Calculated properties

CHOH* fragmentation step giving CH* + OH* on an Ir(100) slab by RPBE//rev-vdW-DF2 => activation barrier from the adsorbed reactant 0.66 eV
the reaction AlH3(N(CH3)3)* → AlH3* + N(CH3)3* on Al-terminated RuAl(100) precovered with 7.4 CO per nm², 1.07 nm² cell by r2SCAN+rVV10//rev-vdW-DF2 (remark: the same calculation in rev-vdW-DF2 missed its lab check on clean surfaces' barriers; only an estimate, as no saddle converged) => activation barrier from the adsorbed reactant 1.42 eV, energy of the transition state relative to the gas-phase reactant -1.30 eV, energy of the transition state less that on the clean surface, both relative to the gas 0.14 eV
CH3CH(CH3)OH* → CH3CH(CH2)OH* + H* on Ru(0001) with 1.9 chd per nm², 1.59 nm² cell, chd: 1,3-cyclohexadiene by RPBE//rev-vdW-DF2 (remark: the reactant is unbound in this method, so this means little) => activation barrier from the adsorbed reactant 1.08 eV
scission of surface-bound Co(CH2CHCH2)(CO)2 into surface-bound Co(CO)2 and CH2CHCH2 on the Co/Si termination of CoSi2(110) by RPBE//rev-vdW-DF2 (remark: the barrier may be too low, as DFT didn't follow the whole path) => activation barrier from the adsorbed reactant 0.59 eV
the reaction Al(MeCp)Cl2* → AlCl2* + (MeCp)* on Al-terminated D023-ZrAl3(110) by optB88-vdW//rev-vdW-DF2 (remark: the same calculation in rev-vdW-DF2 missed its lab check) => activation barrier from the adsorbed reactant 0.42 eV, energy of the transition state relative to the gas-phase reactant -1.97 eV
elementary step Rh(acac)(CO)2(ads) → Rh(acac)(CO)(ads) + CO(ads) on C2H5-precovered Rh(111) (5.1 C2H5/nm²), 1.57 nm² cell, acac: acetylacetonate by r2SCAN+rVV10//rev-vdW-DF2 (remark: the same calculation in rev-vdW-DF2 missed its lab check on clean surfaces' barriers; the slab's lower magnetic state isn't used) => activation barrier from the adsorbed reactant 0.28 eV, energy of the transition state relative to the gas-phase reactant -1.95 eV, energy of the transition state less that on the clean surface, both relative to the gas 1.76 eV
reaction Mo(N(CH3)2)* → Mo* + N(CH3)2* on Mo/Si-terminated tetragonal MoSi2(110) by r2SCAN+rVV10//rev-vdW-DF2 (remark: the same calculation in rev-vdW-DF2 missed its lab check) => activation barrier from the adsorbed reactant 1.06 eV
the reaction CHNH2* → NH2* + CH* on Al-terminated Ni2Al3(10-11) by rev-vdW-DF2 (remark: this method missed its lab check) => activation barrier from the adsorbed reactant 0.85 eV
reaction Ti(CH3)Cl3* → Ti(CH2)Cl3* + H* on Al-terminated Al3Ti(110) precovered with 3.6 CH3CH(CH2)CH3 per nm², 1.4 nm² of surface per periodic cell by RPBE//rev-vdW-DF2 (remark: a lower path may have been missed; the reactant is unbound in this method, so this means little) => activation barrier from the adsorbed reactant 2.40 eV
reaction Ni(dmap)2* → Ni(CH3N(CH3)CH2C(CH3)O)(dmap)* + H* on Ni/Si-terminated NiSi(111) precovered with 2.6 H per nm², 1.54 nm² cell, dmap: 1-dimethylamino-2-propoxide by RPBE//rev-vdW-DF2 (remark: the layer rearranges into a higher form than its reference, and a lower one may exist) => activation barrier from the adsorbed reactant 1.99 eV, energy of the transition state relative to the gas-phase reactant 0.11 eV
the reaction Si2H6* → 2 SiH3* on Mo(110) precovered with 3.6 Br per nm², 1.12 nm² cell by r2SCAN+rVV10//rev-vdW-DF2 (remark: the same calculation in rev-vdW-DF2 missed its lab check on clean surfaces' barriers; an adsorbate has partly split; it may split as it lands; the barrier may be far too high, as the path may not begin at the reactant's lowest pose; only an estimate, as no saddle converged) => activation barrier from the adsorbed reactant 0.48 eV
reaction HfCp2(NH)Cl* → HfCp2NCl* + H* on Hf/N-terminated HfN(100) by optB88-vdW//rev-vdW-DF2 (remark: the same calculation in rev-vdW-DF2 missed its lab check; the barrier may be too low, as DFT didn't follow the whole path; the barrier may be far too high, as the path may not begin at the reactant's lowest pose) => activation barrier from the adsorbed reactant 1.64 eV
reaction AlH3(N(CH3)3)* → AlH2(N(CH3)3)* + H* on Al-terminated θ-CuAl2(001) precovered with 2.2 hfac per nm², 1.83 nm² cell, hfac: hexafluoroacetylacetonate by optB88-vdW//rev-vdW-DF2 (remark: the same calculation in rev-vdW-DF2 missed its lab check on clean surfaces' barriers; the surface itself rearranges; the layer rearranges into a lower form than its reference; the layer has a lower arrangement that the search missed; counts from the reactant's rearranged layer; the top may be too high, as its layer is in a higher form than the reactant's; the search may have missed a lower arrangement of the layer) => activation barrier from the adsorbed reactant 0.51 eV
the reaction Ni(iPr-amd)2* → Ni(CH3CH(CH2)NC(CH3)NCH(CH3)CH3)(iPr-amd)* + H* on Al/Ni-terminated NiAl(110) precovered with 8.5 H per nm², 1.64 nm² cell, iPr-amd: N,N'-diisopropylacetamidinate by r2SCAN+rVV10//rev-vdW-DF2 (remark: the same calculation in rev-vdW-DF2 missed its lab check on clean surfaces' barriers; the barrier may be too low, as DFT didn't follow the whole path) => activation barrier from the adsorbed reactant 1.11 eV
reaction Ti(N(CH3)2)2(Cp)* → Ti(N(CH3)2)2* + (Cp)* on Si/Ti-terminated C54-TiSi2(131) (axes a < b < c) by rev-vdW-DF2 (remark: this method missed its lab check) => activation barrier from the adsorbed reactant 1.91 eV
splitting of surface-bound PF into adsorbed fluorine and phosphorus atoms on Pt(111) by r2SCAN+rVV10//rev-vdW-DF2 (remark: the same calculation in rev-vdW-DF2 missed its lab check) => activation barrier from the adsorbed reactant 1.58 eV
reaction CoCp(CO)2* → CoCp(CO)* + CO* on Co/Si-terminated CoSi(100) precovered with 5.1 I per nm², 1.56 nm² of surface per periodic cell by rev-vdW-DF2 (remark: this method missed its lab check on clean surfaces' barriers) => activation barrier from the adsorbed reactant 0.67 eV, energy of the transition state relative to the gas-phase reactant 0.09 eV, energy of the transition state less that on the clean surface, both relative to the gas 2.07 eV
reaction Sc(cyclo[C(CH2)CHCHCHCH])(MeCp)2* → Sc(MeCp)2* + cyclo[C(CH2)CHCHCHCH]* on Sc/Si-terminated ScSi(010) (axes c < a < b) by optB88-vdW//rev-vdW-DF2 (remark: the same calculation in rev-vdW-DF2 missed its lab check; an adsorbate's ring lies on the surface, and has nearly left its metal) => activation barrier from the adsorbed reactant 0.48 eV
reaction CH3CH(CH3)CH3* → CH3CH(CH2)CH3* + H* on Al-terminated γ-TiAl(110) precovered with 4.4 Al(CH3) per nm², 1.37 nm² of surface per periodic cell by rev-vdW-DF2 (remark: this method missed its lab check on clean surfaces' barriers) => activation barrier from the adsorbed reactant 1.76 eV, reverse activation barrier from the separately adsorbed products 0.91 eV, energy of the transition state relative to the gas-phase reactant 1.43 eV, energy of the transition state less that on the clean surface, both relative to the gas 0.20 eV